Computed values

At the DD-r²SCAN + one-dimensional multiphonon theory with HSE06 coupling level, a vacancy on the zinc sublattice next to zinc-site indium in zinc monoxide (spin state with total moment 1 μB for defect charge 0 and 0 μB for defect charge -1) (remark: the carrier changes its orbital on the way; such values missed their lab check badly, and real capture can be far faster) shows a direct multiphonon capture cross-section at 300 K (electron capture at charge 0) of 1.8e-19 cm².